DFT results

compound, space group, method, result
BaHf4O24P6, R-3, DFT (r2SCAN), "electrons per atom (filled shells, O 2p) 5.0; band centre from the valence band top (filled shells, O 2p) -2.57 eV"
C16H17AlBrNS, P-1, r2SCAN+rVV10, volume 10 Å³ per atom
As4CrMo, Cm, DFT (r2SCAN), shear modulus 83.9 GPa; Young's modulus 201 GPa; Poisson ratio 0.19; density 7.39 g/cm³; hydrostatic bulk modulus 109 GPa; universal anisotropy index 0.17
Al3Mn2, P-1, DFT (r2SCAN), shear modulus 77.9 GPa; Young's modulus 184 GPa; Poisson ratio 0.18; density 4.48 g/cm³; hydrostatic bulk modulus 96.1 GPa; universal anisotropy index 0.71
Ni(SO4)2, R3, r2SCAN+U, electron effective mass 10.00 electron masses
Pt5TeZn, P4/mmm, DFT (r2SCAN), width of hyperbolic range 0.00 eV; mean interband ε2 from 800 to 2500 nm 69
C17H13BF2N2O, P-1, hybrid DFT (HSE06), calculated least direct gap 2.51 eV; calculated band gap with spin-orbit coupling 2.48 eV
GaNSiY4, Cmcm, DFT (r2SCAN), absorption of a small sphere in water (400 to 700 nm) 19 μm²/μm³; absorption of a small sphere in water (700 to 1350 nm) 5.3 μm²/μm³